{"compound": "Cs2ZnF5", "space_group": "P4/mmm", "method": "HSE06", "density of states within about 0.4 eV of the Fermi level [states/eV per atom]": 0.421, "shear modulus (Hill average) [GPa]": 11.11, "Young's modulus (Hill average) [GPa]": 28.32, "elastic constant C11 [GPa]": 34.02, "elastic constant C12 [GPa]": 6.43, "elastic constant C13 [GPa]": 15.58}
{"compound": "B2 RuV", "method": "AM05", "density of states within about 0.4 eV of the Fermi level [states/eV per atom]": 1.665}
{"compound": "MnNZn3", "space_group": "P4/mmm", "method": "LDA", "density of states within about 0.4 eV of the Fermi level [states/eV per atom]": 0.466, "spin polarisation near the Fermi level [%]": -22.53, "largest spin moment on one atom [μB]": 2.365}
{"compound": "Ba2CaF6Sr3", "space_group": "C2/m", "method": "optB88-vdW", "density of states within about 0.4 eV of the Fermi level [states/eV per atom]": 0.434}
{"compound": "CSi11", "space_group": "P3m1", "method": "LDA", "density of states within about 0.4 eV of the Fermi level [states/eV per atom]": 0.086}
{"compound": "La3RhZn2", "space_group": "P4/mmm", "method": "HISS+SOC", "density of states within about 0.4 eV of the Fermi level [states/eV per atom]": 0.665}
{"compound": "Al4Ir5Mo2Ru", "space_group": "I4/mmm", "system": "-1.6% strain applied along the [100] axis", "method": "LDA", "density of states within about 0.4 eV of the Fermi level [states/eV per atom]": 0.332}
{"compound": "Hf3N2", "space_group": "C2/m", "method": "r2SCAN+D3(BJ)", "density of states within about 0.4 eV of the Fermi level [states/eV per atom]": 0.292, "highest zone-centre vibration of the computed cell [cm⁻¹]": 539.2}
{"compound": "ordered Pd4AuAl0.5In0.5", "space_group": "P-1", "method": "optB88-vdW", "density of states within about 0.4 eV of the Fermi level [states/eV per atom]": 0.602}
{"compound": "OsRh2Ta", "space_group": "C2/m", "method": "LDA (VWN)", "density of states within about 0.4 eV of the Fermi level [states/eV per atom]": 0.704}
{"compound": "CN2NbTa2", "space_group": "Ama2", "system": "constrained to the Ta2VCN2 lattice", "method": "AM05", "density of states within about 0.4 eV of the Fermi level [states/eV per atom]": 0.240}
{"compound": "Ge3P4", "space_group": "Fd-3m", "method": "PBEsol", "density of states within about 0.4 eV of the Fermi level [states/eV per atom]": 0.500}
{"compound": "hexagonal GePd2", "method": "LDA", "density of states within about 0.4 eV of the Fermi level [states/eV per atom]": 0.233}
{"compound": "AuGaMg2Pt", "space_group": "C2/c", "method": "HSEsol", "density of states within about 0.4 eV of the Fermi level [states/eV per atom]": 0.251, "highest zone-centre vibration of the computed cell [cm⁻¹]": 289.8}
{"compound": "NbSn3S8", "space_group": "P-3m1", "method": "mBEEF", "density of states within about 0.4 eV of the Fermi level [states/eV per atom]": 0.289}
{"compound": "AgGe2LaMg", "space_group": "F222", "method": "OFR2", "density of states within about 0.4 eV of the Fermi level [states/eV per atom]": 0.432}
{"compound": "cobalt disilicide", "space_group": "I4/mcm", "method": "HSE06", "density of states within about 0.4 eV of the Fermi level [states/eV per atom]": 0.244, "highest zone-centre vibration of the computed cell [cm⁻¹]": 443.8}
{"compound": "CoIn4NiY2", "space_group": "Amm2", "method": "optB88-vdW", "density of states within about 0.4 eV of the Fermi level [states/eV per atom]": 0.688}
{"compound": "Ag4Ga4Sc3Zr", "space_group": "C2/m", "method": "HISS", "density of states within about 0.4 eV of the Fermi level [states/eV per atom]": 0.458, "energy of mixing from ScAgGa and ZrAgGa in the P63/mmc structure [meV/atom]": 4.292}
{"compound": "Pt5Se6Te4", "space_group": "P3m1", "system": "at 1 GPa", "method": "HSE06+D3(BJ)", "density of states within about 0.4 eV of the Fermi level [states/eV per atom]": 0.240}
{"compound": "IrAlO4", "space_group": "I41md", "method": "LDA", "density of states within about 0.4 eV of the Fermi level [states/eV per atom]": 0.304}
{"compound": "Au6GaHf3Zn2", "space_group": "Immm", "system": "constrained to the Hf3Rh6Zn2Ga lattice", "method": "r2SCAN+rVV10", "density of states within about 0.4 eV of the Fermi level [states/eV per atom]": 0.266}
{"compound": "MoNi2Ti3", "space_group": "P4/mmm", "method": "WC", "density of states within about 0.4 eV of the Fermi level [states/eV per atom]": 1.102}
{"compound": "Al2HfN2", "space_group": "C2/m", "method": "optB88-vdW", "density of states within about 0.4 eV of the Fermi level [states/eV per atom]": 0.288}